the gas-phase dissociative electron attachment e⁻ + imidazole → C3H3N2⁻ (SMILES C1=CN=C[N]1) + H
functional: ωB97M-V//ωB97X-D3(BJ)
remark: not checked against measurements
thermochemical threshold energy at 0 K: 1.54 eV

Si(100)-(2×1) slab fully F-capped at the dimers, one F per dimer atom, etch step (*Si)2(*SiF)Si• + PF5(g) → (*Si)2(*SiF)SiF + PF4(g) (the dangling bond taking F from PF5), cell area 1.18 nm²
functional: HSE06-D3(BJ)//r2SCAN+rVV10
remark: not checked against measurements; its electronic state is in doubt
reaction energy (from the separated reactants to the adsorbed products, before desorption): 0.46 eV

α-quartz silica (space group P3221, trigonal), Si vacancy defect, net spin moment: 1 μB for charge -3, 0 μB for charge -4, metastable defect configuration for charge -3
functional: DD-r2SCAN
remark: an unsure charge correction; such values missed their lab check
relaxation energy (charge -3, from the geometry of charge -4): 1.37 eV
Huang Rhys factor (charge -3, from the geometry of charge -4): 29
effective phonon energy (charge -3, along the -3/-4 configuration coordinate): 40 meV
relaxation energy (charge -4, from the geometry of charge -3): 1.42 eV
Huang Rhys factor (charge -4, from the geometry of charge -3): 27
effective phonon energy (charge -4, along the -3/-4 configuration coordinate): 45 meV

the gas-phase dissociative electron attachment e⁻ + PH2(OMe) → PH2⁻ + OCH3
functional: CCSD(T)//ωB97X-D3(BJ)
remark: not checked against measurements
thermochemical threshold energy at 0 K: 2.16 eV

the reaction H2O* + O* → 2 OH* on Mo/N-terminated β-Mo2N(001)
functional: harmonic transition-state theory on rev-vdW-DF2
remark: this method missed its lab check on barriers; a lower minimum than the products' lies just after the saddle; no saddle, as the path falls straight to the products
log10 of the backward rate constant in s⁻¹ (300 °C, per site at unit coverages): 11.4

amorphous InGaZnO4 (cooled at 3 K/ps), O atom (neighbours Ga at 1.90 Å (which has 3 O), Zn at 1.95 Å (4 O), Zn at 2.00 Å (4 O), Zn at 2.05 Å (4 O); 2.84 Å from the defect) at an O vacancy (charge +1; the missing O was bonded to 1 Ga and 3 Zn; nearest metals Ga at 1.9 Å, Zn at 2.1 Å, Zn at 2.8 Å, Zn at 3.1 Å and Ga at 3.3 Å)
functional: HSE06 on r2SCAN geometries
remark: not checked against measurements; a learned potential made the glass; it may ionize in a larger cell; this form is never the stable one in HSE06
isotropic ¹⁷O hyperfine coupling: -68.3 MHz
principal ¹⁷O hyperfine value (smallest in size): -56.2 MHz
principal ¹⁷O hyperfine value (middle in size): -56.6 MHz
principal ¹⁷O hyperfine value (largest in size): -92.3 MHz

Hf(OMe)4 adsorbed on β-Si3N4(0001) with 6.0 NH2 and 6.0 NH per nm², molecular adsorbate, areal density 0.67 nm⁻²
functional: r2SCAN+rVV10
shortest bond from adsorbate Hf to surface N: 2.34 Å
shortest hydrogen bond (N-H···O, from the surface's H to the acceptor): 2.00 Å
largest change in Hf-O bond length on adsorption: 0.081 Å
largest change in C-O bond length on adsorption: 0.017 Å

CoSi2 (space group Fm-3m), randomly placed Si atoms on Co sites, 2.9 per 100 lattice sites, or 9% of the Co sites
functional: DFT-PBEsol
shortest distance from Co to the nearest Co: 3.74 Å
shortest distance from Co to the nearest Si: 2.21 Å
shortest distance from Si to the nearest Si: 2.41 Å

Mo(CH2CHCHCH2)2* → Mo(CH2CHCHCH2)(CH2CHCCH2)* + H* on Mo(110)
functional: RPBE//rev-vdW-DF2
remark: this method puts whole depositions too far uphill
reaction energy (each species adsorbed separately): -0.23 eV

short-circuited Pt(111)/wurtzite Al0.67Sc0.33N(0001)/Pt(111) capacitor, 8 cation planes thick, ordered alloy with zigzag chains of the rarer cation, fcc Pt strained to fit the film, abrupt single-domain model, with 2/3 N added for each outermost cation at its top interface, polarized away from the top interface
functional: RPBE on r2SCAN+rVV10 geometries
remark: not checked against measurements; an electrode reconstructed; includes any change in the interface's reconstruction
energy change from the stoichiometric interface (relative to N2 at 0 K, uncorrected): 1.55 eV per N added

L12 ScIr3 (space group Pm-3m), r2SCAN structure
functional: LAK + Boltzmann transport with a constant relaxation time
remark: the same calculation in r2SCAN missed its lab check on Hall coefficients for a constant mean free path
ordinary weak-field Hall coefficient at 295 K (negative if electron-like): 1.25 ×10⁻¹⁰ m³/C

a-Si:H with C_H = 10 at.% (simulation cell: H12Si108), one CH4 molecule, at the transition state in the bottleneck of one simulation cell, centered 1 Å from the nearest atom of the unperturbed glass, shortest contact H···Si 2.10 Å
functional: r2SCAN+rVV10
remark: a learned potential made the glass; bonds of the glass change; what the saddle joins is unconfirmed; the barrier is only a lower bound for its path; one of the path's saddles is unconfirmed, so the barrier may be too low; a lower path may be missing
harmonic wavenumber of the guest with the glass held still (13th highest mode): 270 cm-1
harmonic wavenumber of the guest with the glass held still (14th highest mode): 230 cm-1

cubic SrTiO3 (space group Pm-3m), B on Sr's site
functional: DFT-r2SCAN
Bader charge of the B atom (defect charge +1): 2.39 e

titanium adatom on a free-standing trigonal-prismatic (2H) WTe2 monolayer
functional: r2SCAN+rVV10
remark: the same atoms are lower as another defect; not checked against measurements
formation energy when neutral (from hcp Ti): 2.26 eV

the reaction Al(CH3)* → Al* + CH3* on Al3Sc(111)
functional: non-spin-polarized r2SCAN+rVV10//rev-vdW-DF2 in VASP
remark: the same calculation in rev-vdW-DF2 missed its lab check; these minima needn't be the lowest
forward barrier from the local minimum just before the transition state: 1.381 eV
reverse barrier from the local minimum just after the transition state: 1.002 eV

electron-induced dipolar dissociation of gaseous CF3CH2CF3 into H⁻ and rearranged CF3CHCF3⁺, parent molecule: 1,1,1,3,3,3-hexafluoropropane
functional: B2GP-PLYP-D3(BJ)//ωB97X-D3(BJ)
remark: not checked against measurements
thermochemical threshold energy at 0 K: 13.27 eV

bare (110) face of tungsten, reaction [C6H13S]* + Mo(CO)6 → [C6H13S]Mo(CO)5* + CO at a full inhibitor layer of hexanethiol (bound by HexSH → C6H13S* + ½ H2; 6.1 per nm²), supercell area of 1.48 nm²
functional: optB88-vdW//r2SCAN+rVV10
remark: not checked against measurements; other bonds change too; the separated products may be too high
reaction energy (from the separated reactants to the separated products): 2.02 eV

amorphous oxide with a metal composition of In:Ga:Zn = 2:1:1, O atom (bonded to 2 In and 1 Zn; 3.16 Å from the defect) at interstitial H (charge -1; as a hydroxyl; nearest metals In at 2.5 Å, Zn at 2.5 Å, In at 2.6 Å, In at 2.6 Å and Zn at 2.7 Å)
functional: HSE06 on r2SCAN geometries
remark: such values missed their lab check; a learned potential made the glass; metals trap two of the electrons, and in HSE06 such forms are almost never as stable as charge +1
quadrupole coupling C_Q of ¹⁷O: 4.17 MHz

amorphous oxide of In and Zn in the atomic ratio 1:1, O atom (neighbours In at 2.05 Å (which has 5 O), In at 2.09 Å (5 O), In at 2.17 Å (6 O); 2.53 Å from the defect) at an O vacancy holding one H (charge +1; as H on metal; the missing O was bonded to 4 In; nearest metals In at 2.1 Å, In at 2.2 Å, In at 2.2 Å, In at 2.4 Å and Zn at 3.5 Å)
functional: DFT-r2SCAN
remark: not checked against measurements; a learned potential made the glass; without the cell's charged background, about 0.2 eV higher per unit of positive charge; with the core hole its sign may differ
initial-state O 1s binding-energy shift (relative to its element's mean in the defect-free film): -0.09 eV
initial-state O 1s binding-energy shift (relative to the same atom without the defect): 0.35 eV

amorphous Al2O3 with 7.2 OH per nm², reaction C2H3O2* + H2 → AcOH + H* at a full inhibitor layer of acetic acid (bound by AcOH + OH* → C2H3O2* + H2O; 5.4 per nm²), 1.11 nm² cell
functional: ωB97M-V//r2SCAN+rVV10
remark: r2SCAN+rVV10 missed its lab check on layers' densities and losses; one patch of a glass that a learned potential made; the reference surface relaxed to a lower form; the slab has a lower form
activation barrier (from the adsorbed state): 1.54 eV
transition-state energy (relative to the separated reactants): 1.43 eV
reaction energy (from the separated reactants to the adsorbed products): 1.27 eV
reaction energy (from the separated reactants to the separated products): 1.89 eV
desorption energy of the gaseous product: 0.61 eV

gas-phase reaction GeH3Cl → GeH2 + HCl
functional: PBE0-D3(BJ)
magnitude of the transition state's imaginary frequency: 804 cm-1
Ge-H distance in the transition state (breaking bond): 1.703 Å
Ge-Cl distance in the transition state (breaking bond): 2.562 Å
Cl-H distance in the transition state (forming bond): 1.540 Å

wurtzite AlN alloyed with Li and Ti at 2.08% and 4.17% of the cation sites, respectively, cell and ions relaxed to zero stress, single Al45Ti2LiN48 SQS cell
functional: DFT-HSE06
remark: the same calculation in r2SCAN+rVV10 missed its lab check
optical permittivity perpendicular to c: 4.28
optical permittivity along c: 4.50

3C-SiC:Sb (F-43m, [Sb] = 1.5×10²¹ cm⁻³, 3.12% of C sites), periodically doped with neutral impurities, r2SCAN cell parameters from before doping, excluding SOC
functional: DFT-r2SCAN
remark: not checked against measurements; the Fermi level is uncertain
Fermi level above the conduction band edge: 0.504 eV

boron-doped wurtzite AlN (16.7% of cation sites) with dopants filling consecutive basal planes in turn, Al40B8N48 supercell, cell shape and volume relaxed to zero stress
functional: r2SCAN+rVV10
mean Bader charge of Al: 2.50 e
mean Bader charge of B: 2.25 e
mean Bader charge of N: -2.46 e

AlN(10-10) fully covered with Al–NH2 and N–H groups (one adsorbate per top-layer Al or N), band of the N-H stretch of hydrogen-bonded NH bonded to three Al (one mode per cell) at the reacting site after the step N-H* + SiMe3(NMe2) → N-SiMe3* + HNMe2, simulation cell of 0.9 nm²
functional: r2SCAN+rVV10
remark: the product may have lower forms; rough for a hydrogen-bonded group
anharmonic wavenumber (Morse estimate): 3037 cm-1

the gas-phase reaction TaOF3 → TaOF2 + F
functional: a collision-limit estimate on PBE0-D3(BJ)
remark: not checked against measurements
log10 of an upper bound on the high-pressure rate constant in s⁻¹ (200 °C): -49.9
log10 of an upper bound on the high-pressure rate constant in s⁻¹ (300 °C): -38.1
log10 of an upper bound on the high-pressure rate constant in s⁻¹ (400 °C): -29.8

Al-substituted polar orthorhombic Hf0.5Zr0.5O2 with Al on 6.25% of cation sites and 1.56% of the O sites vacant to compensate it, one Hf15Zr15Al2O63 quasi-random supercell as a single-domain (111) film, equibiaxial strain of +2%, Voigt axes set with 1 on the long axis and 3 on the polarization vector counted from the fluorite structure
functional: r2SCAN+rVV10
remark: not checked against measurements
elastic constant C11: 293 GPa
elastic constant C22: 362 GPa
elastic constant C33: 375 GPa
elastic constant C23: 127 GPa
elastic constant C13: 83 GPa
elastic constant C12: 115 GPa

anatase titanium dioxide (space group I41/amd, tetragonal), Ti-site Cu, charge -2, spin 1/2, about C2v symmetry, nucleus: Cu with 6 O at 1.95 to 2.32 Å, part of the defect and with the most spin
functional: DFT-HSE06
remark: transition-metal guests' couplings missed their lab check; much of the isotropic part may be the PAW potential's error; the orbital term is left out, and may be large
principal ⁶³Cu hyperfine value (smallest in size): -77.5 MHz
principal ⁶³Cu hyperfine value (middle in size): 152 MHz
principal ⁶³Cu hyperfine value (largest in size): -840 MHz
core-polarization part of the isotropic ⁶³Cu hyperfine coupling: -244 MHz

the aqueous cleavage of the Al-O bond of AlF2(H2O)-OAl(OH)2(H2O) (a cluster model of Al2O3) by H3PO4, 3 further explicit waters, etchant at 1 mol/L, a path on which the metal first binds the new group
functional: r2SCAN-D4/SMD//B3LYP-D4
remark: this method missed its lab check; the change with temperature is unreliable; the metal has fewer neighbors than in many solids, so may react far more easily than its film; the metal may hold too few waters; ωB97M-V's barriers on metals are below measured ones; forms with a further bridge, which can be much lower, were left out
log10 of the Eyring rate per bond in s⁻¹ (80 °C, 1 mol/L of etchant): 7.9
log10 of the Eyring rate per bond in s⁻¹ (160 °C, 1 mol/L of etchant): 8.8

slab model of the monoclinic HfO2 (-111) surface (P21/c, free-standing, 6 cation layers), 2×1 cell, bare, doped with 2 Al for Hf and 1 O vacancy per 87 Å² cell, dopants in the second cation layer
functional: r2SCAN+rVV10
remark: not checked against measurements; the k-mesh can miss a band edge
ionisation energy (face near the dopants): 6.60 eV
ionisation energy (far face): 6.85 eV
electron affinity (face near the dopants): 2.41 eV
electron affinity (far face): 2.66 eV
calculated band gap (counting any surface states): 4.19 eV

LiRuSn4 (space group I4/mcm, tetragonal), r2SCAN-relaxed structure
functional: LAK + Boltzmann transport with a constant mean free path
remark: the same calculation in r2SCAN missed its lab check; so anisotropic that a polycrystal's value can lie far from the mean
apparent carrier density from the size of the mean Hall coefficient at 295 K: 0.617 ×10²² cm⁻³
Hall mobility at 295 K per nm of mean free path: 4.73 cm²/(V s)

single Mo adatom on clean RuAl(110)
functional: transition-state theory on r2SCAN+rVV10 with rev-vdW-DF2's prefactor
remark: this method missed its lab check on barriers; the slab's magnetism may be an artefact
rate per path of hopping in the easiest direction (25 °C): 3e-10 s⁻¹
rate per path of hopping in the easiest direction (100 °C): 8.3e-06 s⁻¹
rate per path of hopping in the easiest direction (250 °C): 0.97 s⁻¹
rate per path of hopping in the easiest direction (400 °C): 630 s⁻¹